crystal  case  theory  remark  result
β-trisilicon tetranitride  P–P complex (P$_{\mathrm{Si}}$–P$_{\mathrm{Si}}$), charge -2, atom: N with 1 P at 1.53 Å and 1 Si at 1.66 Å, 1.5 Å from the defect  DFT (r2SCAN)  -  ground-state partial charge on nitrogen from Bader analysis -2.12 e; defect-induced change in the Bader charge on nitrogen 0.19 e
hydroxylated α-cristobalite SiO$_{2}$(101) (single silanols, 4.9 OH/nm²)  N atom (in C6H18N3Zr; bonded to 2 C and Zr; one of 3 alike) of the adsorbed product of the step O-H* + Zr(NMe2)4 → O-Zr(NMe2)3* + HNMe2, coverage 0.61 per nm²  r²SCAN on r²SCAN+rVV10 geometries  the product may have lower forms  initial-state Bader charge of N (no core hole) -1.30 e; final-state Bader charge of N, including the core-hole charge -1.21 e; ΔN$_{Bader}$ of the adsorbate (core-hole state minus ground state, overestimates charge transfer) 0.12; spread of initial-state N 1s binding-energy shifts over like sites (maximum minus minimum) 0.24 eV